HSE06 hybrid DFT predicts that triclinic Zn3Cd3Sn5GeAs12 [P1] (remark: doubtful: it includes the strain energy of another functional's geometry) has a mixing enthalpy with respect to P1 ZnCdGe2As4 and P1 ZnCdSn2As4 of 4.264 meV atom⁻¹.
CAM-B3LYP gives triclinic ZnCdSnGeAs4 [P1] (remark: doubtful: it includes the strain energy of another functional's geometry) a mixing enthalpy with respect to P1 ZnCdGe2As4 and P1 ZnCdSn2As4 of 6.920 meV atom⁻¹.